Computed values

When a hexagonal Ti(10-10)/cubic TiN(100) junction is calculated with r2SCAN+rVV10, the W_sep is 3.60 J/m², the shortest nearest-neighbor distance across the interface is 2.01 angstrom and the contact potential across the interface is 1.14 eV. We ran r2SCAN+rVV10 with HSE06 band edges on a cubic Al(100) contact on cubic LiI(100) (remark: this method failed a lab check: a barrier's change between two metals on one substrate) and found that its φ_Bn is 2.81 eV and its φ_Bp is 2.15 eV. We ran r2SCAN+rVV10 on a cubic Fe(110)/cubic CuI(110) junction and found that its shortest nearest-neighbor distance across the interface is 2.38 angstrom and its interface dipole potential step ΔV is 1.07 eV. We ran r2SCAN+rVV10 on a rhombohedral RbNdO2(10-14)/tetragonal CuGaS2(110) junction and found that its W_sep is 0.818 J/m², its shortest nearest-neighbor distance across the interface is 1.82 angstrom and its interface dipole potential step ΔV is -2.43 eV.